Calculated properties

compound, space group, system, theory, computed band gap [eV], experimental value
ZrOSe, P4/nmm, -, HSE06, 1.32, -
ScLa2Y, I-4m2, -, HSE06, 0.00, -
CoPd3, P4/mmm, +1% biaxial strain in the (001) plane, HSE06, 0.00, -
MoRu4Co, R3, -0.8% biaxial strain in the (0001) plane, HSE06, 0.00, -
Sr4N2BrI, R-3m, -, r²SCAN+SOC, 2.26, -
KLi2SbSe2S2, Fmm2, -, r2SCAN, 2.09, -
GeSi3C4, P-4m2, "+3% uniaxial strain along [001], other dimensions held", HISS, 2.58, -
Nb2Pd2LiAg, Amm2, on the lattice of Zr2Pd2LiAg, WC, 0.00, -
La3CuSnSe7, P6_3, -, HSE06, 2.26, -
YNbSe4, C2/c, -, TASK, 0.37, -
tetragonal YSi2, -, +1% biaxial strain in the (001) plane, HISS, 0.00, "unstrained YSi2 (phase not stated): band gap = 0 eV (metallic, no gap)"
Lu2AgSn, Fm-3m, -, AM05, 0.00, -
Pb2Ge3, Imma, -, HSE06, 0.00, -
BaNbNiAs2, I-4m2, -, r²SCAN-L, 0.00, -
MoRu5Al4, P4/mmm, -, HSE06, 0.00, -
Zr3Ti6CN2, C2/m, -, HSE03, 0.00, -